Calculated properties

With r2SCAN+rVV10, we obtain for Ba3Si2B6O16 (P-1) a net spin moment of 0.0 μB/atom.
With DFT-r2SCAN, we obtain for NaBaB12 (Fm-3m) a width of the transparency window above the lowest plasmon of 0.97 eV, a width of the spectral range with hyperbolic behavior of 0.00 eV, a metric chroma (C*) of 22, a CIE 1976 lightness (L*) of 45, a redness (a*) of -4 and a b* component in CIE L*a*b* color space of -22.
Calculations on InSn2Sb (I-42d) with DFT-HSE06 yield a calculated bandgap of 0.0 eV.
Calculations on Sr3Ge2O7 (I4/mmm) with DFT-r2SCAN yield a bulk modulus B0 of 152 GPa.